| crystal | case | theory | remark | result |
|---|---|---|---|---|
| H2O2-induced oxidation in water of the Si–Ge linkage in a Si(GeH3)(OH)2–GeH3 cluster representing SiGe | multistep oxidation in 1 M etchant with 3 extra explicit solvent waters | ωB97M-V/SMD//B3LYP-D4 | this method missed its lab check | relative electronic energy of the pre-reactive complex (separated reactants set to zero) -42.6 kJ/mol; electronic energy of TS1 (Si–O bond formation and H transfer) relative to the separated reactants 15.6 kJ/mol; E_elec rel. to isolated reactants (INT, adduct) 9.9 kJ/mol; electronic energy of the second transition state relative to the separated reactants (Ge-O forms, Si-Ge breaks, O-O breaks and 2 H transfers) 35.3 kJ/mol; relative electronic energy of the product complex (separated reactants set to zero) -518.5 kJ/mol |
| hydrolytic scission of the Si–N linkage of Si(OSiH3)(NH2)2-NHSiH3, a molecular model of silicon oxynitride, facilitated by H3PO4 in aqueous medium | 1 M etchant, 3 more waters treated explicitly, associative channel | ωB97M-V/SMD//B3LYP-D4 | this method missed its lab check | relative electronic energy of the pre-reactive complex (separated reactants set to zero) -70.4 kJ/mol; ΔE_elec of the first intermediate (adduct) vs. separated reactants -104.9 kJ/mol; TS2 electronic energy (2 × H transfer, vs. free reactants) -84.3 kJ/mol; ΔE_el(separated reactants → adduct IM2) -133.5 kJ/mol; relative electronic energy of TS3 (Si–O bond forming, separated reactants = 0) -98.1 kJ/mol; relative electronic energy of intermediate 3 (adduct, separated reactants as zero) -131.3 kJ/mol |
| the aqueous cleavage of the Si-N bond of Si(NHSiH3)2F-NHSiH3 (a cluster model of silicon nitride) by water (helped by HF) | 3 further explicit waters, etchant at 1 mol/L, associative path | ωB97M-V/SMD//B3LYP-D4 | this method missed its lab check | relative electronic energy of the pre-reactive complex (separated reactants set to zero) -28.9 kJ/mol; ΔE_elec of TS1 (Si-O formation) vs. separated reactants -11.7 kJ/mol; ΔE_elec of the first intermediate (adduct) vs. separated reactants -29.0 kJ/mol; TS2 electronic energy (2 × H transfer, vs. free reactants) -5.0 kJ/mol; ΔE_el(separated reactants → adduct IM2) -58.9 kJ/mol; relative electronic energy of intermediate 3 (adduct, separated reactants as zero) -62.0 kJ/mol |
| aqueous cleavage of the Si-C bond of Si(OH)3-CH2Cl (a cluster model of a low-k film, as made or after a plasma) by OH⁻ | 1 M etchant, 3 more waters treated explicitly, associative channel | ωB97M-V/SMD//B3LYP-D4 | this method missed its lab check | relative electronic energy of the pre-reactive complex (separated reactants set to zero) -86.7 kJ/mol; electronic energy of TS1 (Si–O bond formation and H transfer) relative to the separated reactants -35.9 kJ/mol; E_elec rel. to isolated reactants (INT, adduct) -72.0 kJ/mol; electronic energy of TS2 (Si-C bond cleavage and H transfer) relative to the separated reactants 4.3 kJ/mol; relative electronic energy of the product complex (separated reactants set to zero) -173.0 kJ/mol |
| HF2⁻-mediated Ge–Ge scission of Ge(SiH3)2(OH)-GeH3 (a cluster representing SiGe) in aqueous medium | extra explicit H2O: 3, etchant: 1 mol/L, pathway: direct, no adduct | ωB97M-V/SMD//B3LYP-D4 | this method missed its lab check | relative electronic energy of the pre-reactive complex (separated reactants set to zero) -35.4 kJ/mol; electronic energy of the first transition state relative to the separated reactants (Ge-F forms and Ge-Ge breaks) 66.2 kJ/mol; electronic energy of the first intermediate relative to the separated reactants (with the bond broken and a new group on the center) 53.0 kJ/mol; electronic energy of the second transition state relative to the separated reactants (Ge-F forms and 2 H transfers) 86.7 kJ/mol; E_elec rel. to isolated reactants (2nd intermediate, bond broken, new group on centre) 61.2 kJ/mol; third-step (H transfer) transition-state electronic energy relative to the reactants at infinite separation 64.7 kJ/mol |
| OH⁻-mediated Si–Sn bond scission in the SiGeSn model cluster SiH3-SnH3 in water | 1 M etchant, 3 more waters treated explicitly, associative channel | ωB97M-V/SMD//B3LYP-D4 | this method missed its lab check | relative electronic energy of the pre-reactive complex (separated reactants set to zero) -22.2 kJ/mol; ΔE_elec of TS1 (Si-O formation) vs. separated reactants -13.7 kJ/mol; ΔE_elec of the first intermediate (adduct) vs. separated reactants -31.3 kJ/mol; ΔE(TS2, Si–Sn cleavage) relative to separated reactants -26.4 kJ/mol; E_elec rel. to isolated reactants (2nd intermediate, bond broken, new group on centre) -93.7 kJ/mol; third-step (H transfer) transition-state electronic energy relative to the reactants at infinite separation -40.1 kJ/mol |
| aqueous oxidation of the Si-C bond of Si(OH)3-CH2SiH3 (a cluster model of SiC or SiCO) by HO2⁻ | multistep oxidation in 1 M etchant with 3 extra explicit solvent waters | ωB97M-V/SMD//B3LYP-D4 | this method missed its lab check | relative electronic energy of the pre-reactive complex (separated reactants set to zero) -74.5 kJ/mol; ΔE_elec of TS1 (Si-O formation) vs. separated reactants -38.7 kJ/mol; E_elec rel. to isolated reactants (INT, adduct) -55.7 kJ/mol; relative electronic energy of the product complex (separated reactants set to zero) -388.1 kJ/mol |
| Si–Ge bond oxidation by peracetic acid in water (SiH3–GeH3 cluster model of SiGe) | one-step oxidation pathway at c_etchant = 1 M, model with 3 additional explicit H₂O | ωB97M-V/SMD//B3LYP-D4 | this method missed its lab check | relative electronic energy of the pre-reactive complex (separated reactants set to zero) -27.8 kJ/mol; electronic energy of the transition state relative to the separated reactants (Si-O forms, Ge-O forms, Si-Ge breaks, O-O breaks and H transfer) 66.6 kJ/mol; relative electronic energy of the product complex (separated reactants set to zero) -466.4 kJ/mol |
| the aqueous cleavage of the Hf-O bond of Hf(OH)3-OTi(OH)3 (a cluster model of doped or mixed HfO2) by H2O2 (keeping its O-O bond) | 3 further explicit waters, etchant at 1 mol/L, a path on which the metal first binds the new group | ωB97M-V/SMD//B3LYP-D4 | this method missed its lab check; includes the metal's uptake of water; the metal may hold too few waters; forms with a further bridge, which can be much lower, were left out | relative electronic energy of the pre-reactive complex (separated reactants set to zero) -125.3 kJ/mol; electronic energy of TS1 (Hf–O bond formation and 2 H transfers) relative to the separated reactants -62.2 kJ/mol; ΔE_el(INT1, bond intact, new non-aqua ligand on the metal) vs. separated reactants -137.4 kJ/mol; electronic energy of the second transition state relative to the separated reactants (Hf-O forms and 2 H transfers) -95.0 kJ/mol; ΔE_el of INT2 vs. separated reactants (scissile bond intact, new non-aqua ligand on the metal) -132.3 kJ/mol; ΔE_el of the Hf–O bond-breaking transition state TS3 vs. separated reactants -69.4 kJ/mol |
| F⁻ attack on the germanium model cluster GeHF2-GeH3 with Ge–Ge bond rupture in aqueous solution | 1 M etchant, 3 more waters treated explicitly, associative channel | ωB97M-V/SMD//B3LYP-D4 | this method missed its lab check | relative electronic energy of the pre-reactive complex (separated reactants set to zero) -28.0 kJ/mol; ΔE_elec of the first intermediate (adduct) vs. separated reactants -63.2 kJ/mol; electronic energy change from the separated reactants to the second transition state, in which a new Ge–O bond is formed -6.7 kJ/mol; ΔE_el(separated reactants → adduct IM2) -16.0 kJ/mol; electronic energy of the third transition state relative to the separated reactants (Ge-Ge breaks) 62.5 kJ/mol; electronic energy of the third intermediate relative to the separated reactants (with the bond broken and a new group on the center) 45.6 kJ/mol |
| the aqueous cleavage of the B-O bond of B(OH)2-OPO(OH)2 (a cluster model of borophosphosilicate glass) by acid hydrolysis with H3O⁺ | 3 further explicit waters, etchant at 1 mol/L, associative path | ωB97M-V/SMD//B3LYP-D4 | this method missed its lab check; probably too high, as the hydronium must stay beside the bond | relative electronic energy of the pre-reactive complex (separated reactants set to zero) -57.7 kJ/mol; ΔE_elec of TS1 (B-O formation) vs. separated reactants -32.6 kJ/mol; ΔE_elec of the first intermediate (adduct) vs. separated reactants -49.2 kJ/mol; ΔE_elec of the H-transfer transition state TS2 vs. separated reactants -37.1 kJ/mol; ΔE_el(separated reactants → adduct IM2) -37.5 kJ/mol; ΔE_el of the B–O bond-breaking transition state TS3 vs. separated reactants -30.4 kJ/mol |
| OH⁻-mediated Ge–Sn bond scission in the GeSn model cluster GeH3-SnH3 in water | extra explicit H2O: 3, etchant: 1 mol/L, pathway: direct, no adduct | ωB97M-V/SMD//B3LYP-D4 | this method missed its lab check | relative electronic energy of the pre-reactive complex (separated reactants set to zero) -20.6 kJ/mol; electronic energy of the first transition state relative to the separated reactants (Ge-O forms and Ge-Sn breaks) 15.6 kJ/mol; electronic energy of the post-cleavage intermediate (new group on the central atom) minus the sum of the electronic energies of the isolated reactants -11.5 kJ/mol; ΔE_elec of the H-transfer transition state TS2 vs. separated reactants 61.6 kJ/mol; relative electronic energy of the product complex (separated reactants set to zero) 4.1 kJ/mol |